NiSiO3 (C2/c); r²SCAN+U, without spin-orbit coupling, at 300 K; electron DOS mass: 18.81 m₀; DOS effective mass md* for holes: 4.27 m₀
PdCa2Ge3(0001) slab (P6/mmm); r²SCAN; surface energy per unit area: 1.1 J m-2